At the r2SCAN level, Cl diffusing interstitially in diamond-cubic Ge (Fd-3m) (path: the lowest for long-range travel, charge +1) (remark: a rival form or path lies close; this method missed its lab check) shows a migration volume (positive if pressure raises the barrier) of 3.5 Å³, a slope of the migration barrier with tensile biaxial strain in the (001) plane (minimum over orientations) of -42 meV/%, a slope of the migration barrier with tensile biaxial strain in the (001) plane (maximum over orientations) of 24 meV/%, a slope of the migration barrier with tensile strain under uniaxial stress along [110] (minimum over orientations) of -61 meV/% and a slope of the migration barrier with tensile strain under uniaxial stress along [110] (maximum over orientations) of 39 meV/%.
At the r2SCAN level, Ge migration by the vacancy mechanism in C (Fd-3m) (path: the lowest for long-range travel, on C's site, paired with a vacancy of C, charge -2) (remark: this method missed its lab check) shows a migration volume (positive if pressure raises the barrier) of 5.4 Å³, a slope of the migration barrier with tensile biaxial strain in the (001) plane (minimum over orientations) of -456 meV/%, a slope of the migration barrier with tensile biaxial strain in the (001) plane (maximum over orientations) of 96 meV/%, a slope of the migration barrier with tensile strain under uniaxial stress along [110] (minimum over orientations) of -225 meV/% and a slope of the migration barrier with tensile strain under uniaxial stress along [110] (maximum over orientations) of 285 meV/%.
At the PBEsol level, K diffusing interstitially in wurtzite ZnO (path: the lowest for long-range travel within one plane, charge +1) (remark: a rival form or path lies close; not checked against measurements) shows a migration volume (positive if pressure raises the barrier) of 5.3 Å³, a slope of the migration barrier with tensile biaxial strain in the (001) plane of -111 meV/%, a slope of the migration barrier with tensile strain under uniaxial stress along [100] (minimum over orientations) of -31 meV/% and a slope of the migration barrier with tensile strain under uniaxial stress along [100] (maximum over orientations) of -25 meV/%.
According to PBEsol, Mn migration by the interstitial mechanism in HfZrO4 (Pc) (an ordered alloy, path: the lowest for long-range travel along one line, charge 0) (remark: a change of spin could lower the barrier; a rival form or path lies close; not checked against measurements) has a migration volume (positive if pressure raises the barrier) of 4.3 Å³.
According to PBEsol, diffusion of Si-site P via Si vacancies in 4H-SiC (P63mc) (path: the lowest for long-range travel within one plane, charge -2) (remark: a rival form or path lies close; not checked against measurements) has a migration volume (positive if pressure raises the barrier) of -1.4 Å³.
According to PBEsol, Zr migration by the interstitial mechanism in diamond cubic Si (Fd-3m) (path: the lowest for long-range travel, charge +1) (remark: a change of spin could lower the barrier; the same calculation in r2SCAN missed its lab check) has a migration volume (positive if pressure raises the barrier) of 6.8 Å³, a slope of the migration barrier with tensile biaxial strain in the (001) plane (minimum over orientations) of -52 meV/%, a slope of the migration barrier with tensile biaxial strain in the (001) plane (maximum over orientations) of -38 meV/%, a slope of the migration barrier with tensile strain under uniaxial stress along [110] (minimum over orientations) of -91 meV/% and a slope of the migration barrier with tensile strain under uniaxial stress along [110] (maximum over orientations) of 56 meV/%.
At the HSE06 level, diffusion of O-site S via O vacancies in polar orthorhombic HfO2 (Pca21) (path: the lowest for long-range travel along one line, charge +2) (remark: a rival form or path lies close; not checked against measurements) shows a migration volume (positive if pressure raises the barrier) of 5.4 Å³, a slope of the migration barrier with tensile biaxial strain in the (001) plane of -198 meV/% and a slope of the migration barrier with tensile strain under uniaxial stress along [100] of -95 meV/%.
According to r2SCAN, diffusion of Rh-site Mn via Rh vacancies in Rh (Fm-3m) (path: the lowest for long-range travel) (remark: a rival form or path lies close; the same calculation in PBEsol missed its lab check) has a migration volume (positive if pressure raises the barrier) of 2.1 Å³, a slope of the migration barrier with tensile biaxial strain in the (111) plane (minimum over orientations) of -75 meV/%, a slope of the migration barrier with tensile biaxial strain in the (111) plane (maximum over orientations) of -46 meV/%, a slope of the migration barrier with tensile strain under uniaxial stress along [100] (minimum over orientations) of -110 meV/% and a slope of the migration barrier with tensile strain under uniaxial stress along [100] (maximum over orientations) of 34 meV/%.